DFT results

PBEsol with a finer k-mesh on r2SCAN+rVV10 geometries predicts that an orthorhombic (Pca2_1) Hf0.5Zr0.5O2(001) ferroelectric capacitor with Ti-terminated TiN(111) electrodes at zero bias (8 cation planes thick, ordered alloy, rock-salt TiN strained to fit the film, abrupt single-domain model, polarization counted from cubic fluorite, with 1 O removed for each outermost cation at its top interface, polarized away from the top interface) (remark: not checked against measurements; an energy is sensitive to spin; the film became distorted at an interface; the reference film became distorted at an interface; includes any change in the interface's reconstruction) has an uncorrected ΔE_red (stoichiometric → reduced interface, vs. O2 at 0 K) of 5.34 eV per O removed.